## rock-salt CaO (Fm-3m), (110) surface, ending in CaO over CaO
r²SCAN results
outer atoms move out from slab middle (Ca): -0.10 Å
outer atoms move out from slab middle (O): -0.14 Å

## Zr4CN(110) slab (Imma), Zr4CN-terminated, with Zr4CN beneath
r²SCAN results
outer atoms move out from slab middle (C): 0.08 Å
outer atoms move out from slab middle (N): 0.05 Å

## CuS2 (copper disulphide) (Pnnm), (010)-oriented surface, S-terminated, with Cu beneath
r²SCAN results
outer atoms move out from slab middle (S): 0.05 Å

## Pd2Be(103) slab (I4/mmm), Pd-terminated, with Be beneath
r²SCAN results
outer atoms move out from slab middle (Pd): -0.04 Å

## SrCl2·2H2O(100) slab (C2/c), H-terminated, with Cl beneath
r2SCAN+rVV10 results
outer atoms move out from slab middle (H): 0.04 Å

## CuHgSCl(011) slab (Pmma), Cl-terminated, with HgS2 beneath
r2SCAN+rVV10 results
outer atoms move out from slab middle (Cl): 0.11 Å

## BaAg2As2 (I4/mmm), (001) surface, ending in half a plane of Ba over As
r²SCAN results
outer atoms move out from slab middle (Ba): -0.39 Å

## IrP3O9(001) slab (P-1), terminated by a half-occupied layer of Ir, with O beneath
r²SCAN results
outer atoms move out from slab middle (Ir): -0.47 Å

## Pr2TiO5(110) slab (Pnma), terminated by a half-occupied layer of O, with Pr, Pr, Ti, 3 O, 3 O, Ti, Pr, Pr, 4 O and Pr beneath
r²SCAN results
outer atoms move out from slab middle (O): -0.15 Å

## Ba8Ni6N7(11-1) slab (C2/c), terminated by Ni (out of BaNi), with a half-occupied layer of Ba, Ba (out of BaNi) and N beneath
r²SCAN results
outer atoms move out from slab middle (Ni): -0.42 Å

## Ga(NH3)F3(100) slab (Aem2), terminated by a half-occupied layer of F, with H2F beneath
r2SCAN+rVV10 results
outer atoms move out from slab middle (F): -0.13 Å

## BaOs2P2(001) slab (I4/mmm), terminated by a half-occupied layer of Ba, with P beneath
r²SCAN results
outer atoms move out from slab middle (Ba): -0.36 Å

## Ba2ZnWO6 (Fm-3m), (110) surface, ending in 2 O over Ba2ZnWO2
r²SCAN results
outer atoms move out from slab middle (O): -0.10 Å

## NdAuIn (P-62m), (10-10) surface, ending in Nd over Au
r²SCAN results
outer atoms move out from slab middle (Nd): -0.21 Å

## LaTa3O9(001) slab (Pnma), terminated by 2 Ta, with O beneath
r²SCAN results
outer atoms move out from slab middle (Ta): -0.07 Å

## rock-salt lanthanum monophosphide(111) slab (Fm-3m), terminated by a half-occupied layer of P, with La beneath
r2SCAN+rVV10 results
outer atoms move out from slab middle (P): -0.40 Å

## Rb4Zr6CCl18(001) slab (C2/m), Rb2Cl6-terminated, with 3 Zr beneath
r2SCAN+rVV10 results
outer atoms move out from slab middle (Rb): -0.11 Å

## La3MgAlS7 (P63), (10-10) surface, ending in S over S and La
r²SCAN results
outer atoms move out from slab middle (S): -0.13 Å

## ordered Ba1.5Ca0.5Sn(011) slab (Ibam), Sn-terminated, with Ba beneath
r²SCAN results
outer atoms move out from slab middle (Sn): -0.33 Å

## Nb5Si3B(0001) slab (P63/mcm), terminated by a half-occupied layer of Nb2B, with Nb3Si3 beneath
r²SCAN results
outer atoms move out from slab middle (Nb): -0.12 Å
outer atoms move out from slab middle (B): -0.76 Å

## K2NaNiF6(110) slab (I4/mmm), terminated by a half-occupied layer of K, with F beneath
r2SCAN+U results
outer atoms move out from slab middle (K): -0.41 Å

## EuSn3 (Pm-3m), (110) surface, ending in half a plane of Sn over EuSn
r²SCAN results
outer atoms move out from slab middle (Sn): -0.22 Å

## BaFeN2(010) slab (Cmce), Ba-terminated, with 2 N beneath
r²SCAN results
remark: The ionisation energy lies outside the usual range, so it may be wrong
outer atoms move out from slab middle (Ba): -0.10 Å

## Ba3YScS6(01-12) slab (R-3c), terminated by a half-occupied layer of BaY, with S beneath
r2SCAN+rVV10 results
outer atoms move out from slab middle (Ba): -0.25 Å
outer atoms move out from slab middle (Y): -0.31 Å

## TlTi5Se8 (C2/m), (20-1) surface, ending in half a plane of Tl over Se
r²SCAN results
outer atoms move out from slab middle (Tl): -0.53 Å

## SrZn2N2(0001) slab (P-3m1), Zn-terminated, with N beneath
r²SCAN results
outer atoms move out from slab middle (Zn): -0.07 Å

## ScZrIn2 (P4/mmm), (100) surface, ending in half a plane of In over ScZr
r²SCAN results
outer atoms move out from slab middle (In): -0.13 Å

## AgAlSeS (Cc), (010) surface, ending in S over Al
r²SCAN results
outer atoms move out from slab middle (S): 0.29 Å

## hexagonal vanadium disilicide(0001) slab, VSi2-terminated, with VSi2 beneath
r²SCAN results
outer atoms move out from slab middle (V): -0.03 Å
outer atoms move out from slab middle (Si): 0.05 Å

## Sr2Sb (I4/mmm), (101) surface, ending in half a plane of Sr over Sr and Sb
r2SCAN+rVV10 results
outer atoms move out from slab middle (Sr): 0.44 Å

## NaAu(CN3S2)2·3H2O(001) slab (P-1), H-terminated, with O beneath
r2SCAN+rVV10 results
outer atoms move out from slab middle (H): 0.02 Å

## Mg2InPN4(010) slab (Pmn21), Mg2N2-terminated, with PN beneath
r²SCAN results
outer atoms move out from slab middle (N): -0.04 Å
outer atoms move out from slab middle (Mg): -0.20 Å